DFT results

## Y6MnBi2 [P-62m, #189]
r2SCAN+rVV10 results
magnetic moment: 0.15 μB/atom

## La2Sb [P4/nmm, #129]
r2SCAN+rVV10 results
magnetic moment: 0.23 μB/atom